Computed values

## wurtzite AlN in P63mc, Y on Al's site next to a vacancy of Al, charge -3, atom: Al with 4 N at 1.77 to 1.92 Å, 3.2 Å from the defect
DFT (r2SCAN) results
QTAIM atomic charge of Al in the ground state: 2.39 e
Al Bader charge variation ΔQ with respect to the perfect lattice: -0.01 e

## monoclinic hafnium oxide in P21/c, defect pair of an Al-on-Hf substitution and a Lu-on-Hf substitution, charge -2, atom: Al with 6 O at 1.86 to 2.11 Å, part of the defect
DFT (r2SCAN) results
QTAIM atomic charge of Al in the ground state: 2.53 e

## clean α-Al2O3(0001) surface, surface Al atom (bonded to 3 O, and to F of the adsorbate; 0.2 Å above the adsorbate-free surface's top heavy atom) beside intact adsorbed CH3F, coverage 0.73 per nm²
r2SCAN on r2SCAN+rVV10 geometries results
atoms-in-molecules (AIM) charge on Al in the ground state: 2.48 e
Al Bader charge (core-hole state, incl. hole charge): 2.98 e